Calculations on Ta<sub>8</sub>NiSe<sub>8</sub> in Pnma with r2SCAN meta-GGA yield a Ni 3d partial density of states at the Fermi level per eV per Ni atom of 0.72, a Ta 5d partial density of states at the Fermi level per eV per Ta atom of 0.72 and a Se 4p partial density of states at the Fermi level per eV per Se atom of 0.13. Calculations on CuAl5Te8 in F-43m with r2SCAN+rVV10 yield a d<sub>NN</sub>(Cu–Te) of 2.57 Å and a d<sub>NN</sub>(Al–Te) of 2.65 Å. Calculations on Ba2LaSbO6 in R-3 with r2SCAN meta-GGA yield a V<sub>zz</sub> at the Ba nucleus of 3.86 ×10²¹ V/m², an EFG asymmetry parameter η at the Ba site of 0.00, a Ba quadrupolar coupling constant C<sub>Q</sub> (absolute value) of 22.0 MHz, a highest-frequency Ba NQR line of 11.0 MHz, a V<sub>zz</sub> at the La nucleus of 3.75 ×10²¹ V/m² and an EFG asymmetry parameter η at the La site of 0.00. With r2SCAN shifted to the HSE06 gap, we obtain for NaAuP2 in C2/c a refractive index in the long-wavelength limit of 3.17, a clamped-ion dielectric permittivity ε(∞) of 10.0, a refractive index at 589 nm of 3.80, a birefringence in the long-wavelength limit of 0.462, a birefringence at 589 nm of 0.759 and a direct-transition absorption onset at α = 1 × 10⁴ cm⁻¹ of 1.29 eV. Calculations on Cs<sub>2</sub>H<sub>2</sub>As<sub>2</sub>O<sub>7</sub> in C2/c with r2SCAN meta-GGA yield a d<sub>NN</sub>(H–O) of 1.02 Å, a d<sub>NN</sub>(As–O) of 1.64 Å and a d<sub>NN</sub>(Cs–O) of 3.06 Å. Calculations on MoFr<sub>2</sub>F<sub>6</sub> in I4/mmm with r2SCAN+U shifted to the HSE06 gap yield a refractive index in the long-wavelength limit of 1.56, a clamped-ion dielectric permittivity ε(∞) of 2.44, a refractive index at 589 nm of 1.58, a birefringence in the long-wavelength limit of 0.024, a birefringence at 589 nm of 0.027 and a direct-transition absorption onset at α = 1 × 10⁴ cm⁻¹ of 5.93 eV. Calculations on VNi2Al5 in I4/mmm with r2SCAN meta-GGA (remark: metallic, and in good metals electrons carry most of the heat) yield a bulk-to-shear modulus ratio of 1.61, a longitudinal sound velocity of 7.47 km s⁻¹, a S-wave velocity V<sub>S</sub> of 4.35 km s⁻¹, a mean acoustic wave velocity of 4.83 km s⁻¹, a Debye temp. of 608 K and a theoretical minimum κ<sub>L</sub> of 1.6 W m⁻¹ K⁻¹. Calculations on Rh<sub>3</sub>Ni<sub>2</sub>Ca<sub>2</sub>B<sub>4</sub> in Fmmm with r2SCAN meta-GGA yield an atomic volume of 13 Å³ per atom. With r2SCAN meta-GGA, we obtain for Cr2FeIr3 in Cmmm a computed E<sub>gap</sub> with SO coupling of 0.00 eV. Calculations on SnPd<sub>3</sub>Sr<sub>2</sub> in R-3m with r2SCAN meta-GGA yield a reflectance at 450 nm of 46 %, a reflectance at 550 nm of 57 %, a reflectance at 633 nm of 62 % and a reflectance at 650 nm of 63 %. With r2SCAN+rVV10, we obtain for PuIn<sub>2</sub>NaBr<sub>6</sub> in R3 a CBM effective mass of 28.00 mₑ. With r2SCAN meta-GGA, we obtain for Al<sub>3</sub>Ag<sub>2</sub>IrZrHf<sub>2</sub> in Amm2 a n(Hf 5d) per atom summed over filled states of 3.0, an occupied Hf 5d band center relative to the Fermi level of -2.12 eV, a n(Zr 4d) per atom summed over filled states of 3.1, an occupied Zr 4d band center relative to the Fermi level of -1.88 eV, a n(Ir 5d) per atom summed over filled states of 8.0 and an occupied Ir 5d band center relative to the Fermi level of -3.35 eV. With r2SCAN+rVV10, we obtain for C<sub>14</sub>H<sub>14</sub>N<sub>4</sub>O<sub>3</sub>S in P2<sub>1</sub> a m<sub>h</sub>* along [101] of 9.2 mₑ. Calculations on Cd<sub>2</sub>MgK<sub>3</sub>Cl<sub>9</sub> in P-3m1 with r2SCAN+SOC yield a valence-band spin-splitting energy of 0.00 meV, a k-linear spin-splitting coefficient of the valence band of 0.00 eV Å, a conduction-band spin splitting of 0.00 meV and a k-linear conduction-band spin-splitting coefficient of 0.00 eV Å. With r2SCAN meta-GGA, we obtain for Os<sub>6</sub>La<sub>4</sub>O<sub>19</sub> in I23 a C<sub>11</sub> of 303 GPa, a C<sub>12</sub> of 64.0 GPa and a C<sub>44</sub> of 43.2 GPa. With r2SCAN meta-GGA, we obtain for Ba3In2Ga3 in P63/mmc an imaginary part of the dielectric constant due to interband transitions at 3 eV of 15 and an imaginary part of the dielectric constant due to interband transitions at 5 eV of 3.9.